| crystal | symmetry | case | theory | D(E) averaged from about 0.4 eV below to about 0.4 eV above E_F [states/eV per atom] |
|---|---|---|---|---|
| In4Sb3Se | I-42m | neutral In-on-Se antisite, 32-atom cell | DFT (LDA) | 0.189 |